First-principles data

When an In atom (bonded to 6 O at 2.02 to 2.41 Å) in amorphous InZnO_x (In/Zn = 1/1) (pristine, quenched model 4) is calculated with r2SCAN (remark: such values missed their lab check, which had only other elements; a learned potential made the glass), the ¹¹⁵In quadrupolar coupling constant C_Q is -338 MHz and the electric-field-gradient (EFG) asymmetry η is 0.62.
We ran rev-vdW-DF2 on CH₂N* dissociation to CH₂* + N* on Ni-terminated δ-Ni₂Si(100) (cell axes ordered b < a < c) and found that its stretched C-N bond length in the TS geometry (bond breaking) is 1.99 angstrom, its ν‡ (magnitude of the imaginary frequency, fixed slab) is 374 cm-1, its net Bader charge on the adsorbate in the activated complex is -1.76 e and its ZPE correction to the forward barrier is -0.06 eV.